DFT results

According to r²SCAN+rVV10, HCl on clean tetragonal SrTiO3(001) with an outermost SrO layer (coverage 0.83 per nm², intact) (remark: the real surface's reconstruction is left out; at best metastable, as a reacted form is lower in r2SCAN+rVV10) has a sum of the net atomic Bader charges over the adsorbate of -0.04 e and an adsorption-induced vacuum level shift of -0.21 eV.

At the DD-RSH-CAM level, Sb at the Cd position in wurtzite cadmium(II) selenide (space group P63mc) (remark: a further charge may be stable; a charge may not be stable) shows a maximum stable charge state, q_max of 3 e.

At the r2SCAN meta-GGA level, H interstitial defect in a low-density amorphous InGaZnO4 network (5.24 g cm⁻³) (168-atom sample no. 5, Fermi level at the conduction band minimum, against ½H2) (remark: a learned potential made the glass; the activation energy is too high, to judge by measurements) shows an E_f + Em (lowest formation energy, long-range migration barrier), q = +1 of 0.16 eV.

According to transition-state theory on r²SCAN+rVV10, tricarbonyl(trimethylenemethane)ruthenium adsorbed on a full inhibitor layer of trimethoxy(propyl)silane (bound by Si(nPr)(OMe)3 → SiC5H13O2* + CH2O* + ½ H2; 2.0 per nm²), less one molecule per cell, on W(110) (clean surface) (1.48 nm² cell, gas at 10 Pa) (remark: not checked against measurements; the adsorbed molecule has taken so much charge that it has all but reacted; the reference layer relaxed to a lower form; with estimated vibrations) has a log10 of the equilibrium fractional coverage by the intact molecule at 250 °C, ignoring reactions of 0.0.

At the optB88-vdW//r²SCAN+rVV10 level, the reaction OH* + aniline → NHPh* + H2O on Si0.5Ge0.5(100), with OH on each dimer's Si and H on its Ge, on alternate sides of the row (1.22 nm² cell) (remark: r2SCAN+rVV10 missed its lab check on barriers; one random arrangement of the alloy) shows a ΔE‡ (from the adsorbed state) of 1.48 eV and a ΔETS (vs. separated reactants) of 0.62 eV.

According to r2SCAN meta-GGA, chlorine incorporated in place of oxygen in an amorphous In-Ga-O network (In-to-Ga ratio of 1 to 2) (at an O site originally bonded to Ga at 1.82 Å, In at 2.10 Å, In at 2.21 Å, Fermi level at the conduction band minimum, against ½Cl2 and ½O2) (remark: a learned potential made the glass; not checked against measurements; one site in one model) has a ΔEf (charge +1) of 1.17 eV.

According to transition-state theory on optB88-vdW//r²SCAN+rVV10, the reaction Ru(C6H6)(chd) → C12H13Ru* + H* (by C-H scission; Ru(C6H6)(chd) = (benzene)(1,3-cyclohexadiene)ruthenium) on bare Ru(0001) (1.01 nm² cell, gas at 10 Pa) (remark: r2SCAN+rVV10 missed its lab check on sticking probabilities; assumes that the H is carried off; crowded by its periodic images; the adsorbed molecule has a nearly broken bond) has a log₁₀ of the net reaction rate per surface site (s⁻¹) at 150 °C, side reactions ignored of 4.2, a log₁₀ of the net reaction rate per surface site (s⁻¹) at 250 °C, side reactions ignored of 4.2, a log₁₀ of the net reaction rate per surface site (s⁻¹) at 350 °C, side reactions ignored of 4.1 and a log₁₀ of the net reaction rate per surface site (s⁻¹) at 450 °C, side reactions ignored of 4.1.

According to optB88-vdW//rev-vdW-DF2, the loss of one Cl ligand (Al(Me-amd)Cl2* → Al(Me-amd)Cl* + Cl*) on the Al/Sc-terminated Al3Sc(111) slab (Me-amd: N,N'-dimethylacetamidinate) (remark: the same calculation in rev-vdW-DF2 missed its lab check; an earlier saddle may be higher; the top lies below the separated reactants or products) has a transition-state energy relative to the gas-phase reactant of -1.63 eV.

According to HSE06 on r²SCAN geometries, an O atom (bonded to 3 Ga and 1 Zn; 3.63 Å from the defect) at interstitial H (charge +1; as a hydroxyl; nearest metals Zn at 2.2 Å, Zn at 2.4 Å, Zn at 2.5 Å, Ga at 2.7 Å and Zn at 2.9 Å) in a-Ga-Zn-O (cation ratio Ga:Zn = 2:1) (remark: such values missed their lab check; a learned potential made the glass) has a ¹⁷O quadrupolar coupling constant C_Q of -3.47 MHz.

According to HSE06 on r²SCAN geometries, the nearest metal to an H on metal at an O vacancy holding one H (charge -1; with two electrons trapped on metals) in a-In–Ga–Zn–O with cation ratio In:Ga:Zn = 3:1:2 (remark: such values missed their lab check; a learned potential made the glass; some sites may ionize in a larger cell; most sites are probably less stable than at charge +1) has a magnitude of the ⁶⁷Zn quadrupole coupling constant C_Q, averaged over 4 sites where the metal is Zn of 19.5 MHz, a minimum magnitude of the ⁶⁷Zn quadrupolar coupling constant C_Q over 4 sites where that atom is Zn of 15.4 MHz, a ⁶⁷Zn NMR quadrupolar coupling magnitude abs(C_Q), highest of 4 Zn sites of 22.3 MHz and a site-to-site variation in the absolute ⁶⁷Zn quadrupole coupling constant C_Q (1σ, 4 zinc sites) of 2.9 MHz.

According to r2SCAN meta-GGA, N on O's site in amorphous In-Ga-Zn oxide (In:Ga:Zn = 10:1:1) (at an O site originally bonded to Ga at 1.87 Å, In at 2.19 Å, In at 2.31 Å) (remark: a learned potential made the glass; not checked against measurements, and a related check on crystals missed; a single hole may be bound too weakly; one site in one model; in a larger cell the conduction band may take its electrons) has a (-/0) CTL below the CBM of -0.16 eV and a (-/0) CTL above the VBM of 1.19 eV.

According to ωB97X-D3(BJ), the transition state for gas-phase ligand exchange between RhCl(CO)2 and SiH2Cl2 to give RhH(CO)2 and SiHCl3 (singlet path, step 2 of 2) has a Rh–Cl separation for the bond that undergoes scission in the reaction of 2.45 angstrom, a Mayer bond order of the Rh–Cl bond broken in the reaction of 0.45, a Si–H separation for the bond that undergoes scission in the reaction of 3.55 angstrom, a Mayer bond order of the Si–H bond broken in the reaction of 0.00, a rhodium–hydrogen distance for the bond that the reaction forms of 1.56 angstrom and a MBO(Rh–H) for the bond formed during the reaction of 0.90.

At the DD-PBE0 on r²SCAN geometries level, interstitial Co in amorphous InGaZnO4 (charge +2, Fermi level at mid-gap, mean over cells' lowest sites) (remark: not checked against measurements; a learned potential made the glass) shows a solution energy with a gas-phase Co atom as reference of -6.40 eV.

At the r2SCAN meta-GGA level, an O vacancy filled by one H in amorphous In-Ga-Zn oxide, In:Ga:Zn atomic ratio 4:1:1 (charge +1, with H bonded to Ga at 1.58 Å, and 2.65 Å from the nearest O) (remark: a learned potential made the glass; this method's wavenumbers just missed their lab check) shows a frequency of the highest harmonic H mode of 1808 cm-1 and a net atomic charge of H from Bader analysis of -0.42 e.

At the optB88-vdW//rev-vdW-DF2 level, the reaction Ir(EtCp)(cod)* → Ir(EtCp)* + cod* on Ir(111) (cod: 1,5-cyclooctadiene) (remark: this method puts whole depositions too far uphill) shows a reaction energy for separately adsorbed reactants and products of -2.02 eV.

At the ωB97X-D3(BJ) level, gaseous Ti(NMe2)2⁻ (doublet, anion of: bis(dimethylamido)titanium) shows a Ti Hirshfeld charge of -0.18 e, a Hirshfeld charge on each NMe2 ligand of -0.41 e, an integrated spin density on the Ti atom (Hirshfeld partitioning) of 1.08 and a Hirshfeld spin population per dimethylamido ligand of -0.04.

According to HSE06 on r²SCAN geometries, an O atom (bonded to 3 In and 1 Ga; 2.59 Å from the defect) at interstitial H (charge -1; as a hydroxyl; nearest metals Ga at 2.4 Å, In at 2.6 Å, In at 2.6 Å, Ga at 2.8 Å and In at 2.9 Å) in amorphous In-Ga oxide (In:Ga = 2:1) (remark: such values missed their lab check; a learned potential made the glass; metals trap two of the electrons, and in HSE06 such forms are almost never as stable as charge +1) has a ¹⁷O quadrupolar coupling constant C_Q of 3.87 MHz.

At the r2SCAN meta-GGA level, an O vacancy holding one H in amorphous In2O3 (charge +1, with H bonded to In at 1.89 Å, In at 1.91 Å, and 2.80 Å from the nearest O) (remark: a learned potential made the glass; this method's wavenumbers just missed their lab check) shows a frequency of the highest harmonic H mode of 1469 cm-1 and a net atomic charge of H from Bader analysis of -0.43 e.

At the r²SCAN+rVV10 level, the reaction MoOF4 → MoOF3* + F* on amorphous Ta2O5 with 4.7 OH/nm² (1.27 nm² cell) (remark: one patch of a glass that a learned potential made; the slab has a lower form) shows a product-state length of the newly formed Mo–O bond of 1.88 angstrom and a product-state length of the newly formed F–Ta bond of 1.92 angstrom.

According to r²SCAN-D4//rev-vdW-DF2, solid Sn(C4H9)2(C4H6S2) (C4H9 has SMILES [CH2-]CCC, C4H6S2 has SMILES CC([S-])=C(C)[S-]) (molecular crystal, space group P-1, 4 formula units per primitive cell) (remark: the same calculation in rev-vdW-DF2 missed its lab check on differences between like compounds) has a vibrationless sublimation energy Δ_subE at 0 K of 123.2 kJ mol⁻¹, a ΔH_sub(298 K) estimated as ΔE_static − 2RT of 118.2 kJ mol⁻¹ and a D4 contribution to ΔE_sub (static) of 72.9 kJ mol⁻¹.

According to r²SCAN + T-matrix and Boltzmann transport, Ca at the Si position in 4H-carborundum (4H polytype, quasi-cubic (k) Si site, charge +1, 3 unpaired electrons, no free-carrier scattering, 1e20 defects/cm³) (remark: this method missed its lab check on dopants that give free carriers; the defect's scattering is probably a little low; leaves out scattering by the defect's spin or reorientation) has an average phonon-defect scattering rate at 2 THz of 1.5 ns⁻¹, an average phonon-defect scattering rate at 3 THz of 17 ns⁻¹, an average phonon-defect scattering rate at 4 THz of 390 ns⁻¹, an average phonon-defect scattering rate at 6 THz of 89 ns⁻¹, an average phonon-defect scattering rate at 8 THz of 95 ns⁻¹ and an average phonon-defect scattering rate at 12 THz of 110 ns⁻¹.

At the HSE06-D3(BJ)//r²SCAN+rVV10 level, the etch step (*O)3SiBr + HCl(g) → (*O)3SiCl + HBr(g) (HCl replacing Br) on α-cristobalite SiO2(101) at a single-silanol coverage of 4.9 groups/nm² (1.63 nm² cell) shows a vacuum-referenced energy of the slab's lowest unoccupied state after reaction and desorption of any volatile product of -1.42 eV.

According to PBEsol ΔSCF on HSE06 geometries, an Al atom (bonded to 4 O at 1.79 to 2.08 Å and 1 H at 1.79 Å; bonded to the added H; 0.3 Å into the amorphous InGaZn4O7 from the interface) at an O vacancy with added 2 H (charge +2; 1.2 Å into the amorphous Al2O3 from the interface) in a stack of non-crystalline Al2O3 layer over a non-crystalline InGaZn4O7 underlayer (remark: atoms' shifts narrowly missed their lab check; one small model of the interface; includes a wider rearrangement of the stack; the frozen core made Al's shifts 12% off in test molecules) has a defect-induced shift in the Al 2p binding energy of the same atom of 0.62 eV, an initial-state part of the defect-induced Al 2p BE shift (same atom, with vs. without the defect) of 0.83 eV and a final-state contribution to the Al 2p core-level shift relative to the same atom without the defect of -0.21 eV.

At the RPBE//rev-vdW-DF2 level, the reaction Ir(cyclo[CCHCHCHCH])(CO)2* → Ir(CO)2* + cyclo[CCHCHCHCH]* on Si-terminated IrSi(011) (axes b < a < c) shows an Ea from the adsorbed reactant of 0.58 eV.

According to B2GP-PLYP-D3(BJ)//ωB97X-D3(BJ), the gas-phase dissociative ionization e⁻ + MoO2Cl(OH) → MoOCl(OH)⁺ + O + 2 e⁻ (remark: not checked against measurements) has a thermochemical reaction threshold ΔE(0 K) of 15.02 eV.

At the scalar-relativistic ωB97M-V level, an isolated pair of neutral Ca and Hg atoms (lowest electronic state found, classical scattering by the repulsive part of the potential, by centre-of-mass energy) (remark: not checked against measurements) shows a diffusion cross section at 100 eV of 4.68 Å², a diffusion cross section at 300 eV of 2.86 Å², a diffusion cross section at 1000 eV of 1.57 Å² and a diffusion cross section at 3000 eV of 0.823 Å².

At the PBE0-D3(BJ) level, gaseous ZrF(OH)3 shows a R(Zr-F), central atom-ligand of 1.917 angstrom, a R(Zr-O), central atom-ligand of 1.921 angstrom, an intrinsic atomic orbital (IAO) charge of the central Zr atom of 1.76 e and a q_Bader(Zr), central atom of 2.72 e.

At the PBE0-D3(BJ)//ωB97X-D3(BJ) level, gaseous Nb(NEt2)2⁺ (triplet, rearranged, cation of: bis(diethylamido)niobium) (remark: the singlet is spin-contaminated, so the true gap is probably about twice this) shows a triplet-to-singlet electronic energy change of 0.14 eV.

According to rev-vdW-DF2//r²SCAN+rVV10, atomic fluorine on the bare GaAs(110) surface (coverage 0.74 per nm²) (remark: the same calculation in r2SCAN+rVV10 missed its lab check) has an adsorption energy (negative if bound) of -3.89 eV and an adsorption energy relative to ½ F2 of -2.71 eV.

According to r2SCAN meta-GGA, O vacancy near the amorphous Al2O3/amorphous InGaZnO4 interface (2.0 Å into the amorphous Al2O3 from interface 2) (remark: one site in one model; shallow levels aren't counted; a lower structure may be missing) has a stable charge q between the valence and conduction band edges of a-InGaZnO4 of 2 e.

According to r²SCAN + T-matrix and Boltzmann transport, Hf on In's site in zinc-blende InAs (space group F-43m) (charge +1, no free-carrier scattering, 1e20 defects/cm³, 300 K, relaxation-time approximation) (remark: this method missed its lab check on dopants that give free carriers; the defect's scattering is probably a little low; the host's gap nearly or wholly closes in this functional) has a phonon frequency at 50% cumulative lattice thermal conductivity of 0.98 THz and a phonon mean free path Λ corresponding to a normalized cumulative thermal conductivity of 50% of 290 nm.

According to DFT (PBEsol), the band of the twist of SiH2 bonded to two Si (mixed with the motion of the slab's own bonds; one mode per cell) at the reacting site after the step SiH2(g) → SiH2* (at the two atoms of one dimer (bare Si and bare Si)) on clean Si(001)-(2×1) surface (2.4 nm² cell) (remark: not checked against measurements; the product may have lower forms) has an absolute IR intensity A per cell (E-field perpendicular to the surface) of 0.0 km/mol.